First-principles data

orthorhombic PtGeTe (space group Pmn21) by r2SCAN+rVV10 → net magnetic moment μ 0.00 Bohr magnetons per atom
hexagonal YMn6GaGe5 (space group P-6m2) by DFT-r2SCAN → net magnetic moment μ 0.00 Bohr magnetons per atom
rhombohedral Na3CuC4 (space group R3m) by DFT-r2SCAN → net magnetic moment μ 0.00 Bohr magnetons per atom
Ni2Mn5O12 (space group P-1) by DFT-PBE → net magnetic moment μ 0.00 Bohr magnetons per atom
tetragonal Ta3WTe2 (space group P4mm) by r2SCAN+rVV10 → net magnetic moment μ 0.00 Bohr magnetons per atom
BaSbCl (space group P4/nmm) by DFT-r2SCAN → net magnetic moment μ 0.00 Bohr magnetons per atom
hexagonal FeWN2 (space group P63/mmc) by r2SCAN+rVV10 → net magnetic moment μ 1.00 Bohr magnetons per atom
hexagonal iron(III) chloride (space group P63/mcm) by r2SCAN+U+rVV10 → net magnetic moment μ 0.00 Bohr magnetons per atom
tetragonal AlRuReO6 (space group P42nm) by DFT-r2SCAN → net magnetic moment μ 0.00 Bohr magnetons per atom
Hf2Al3 (space group Fdd2) by DFT-r2SCAN → net magnetic moment μ 0.00 Bohr magnetons per atom
monoclinic (H3O)Cl·H2O (space group Cm) by r2SCAN+rVV10 → net magnetic moment μ 0.00 Bohr magnetons per atom
hexagonal LuPt3B2 (space group P6/mmm) by DFT-r2SCAN → net magnetic moment μ 0.00 Bohr magnetons per atom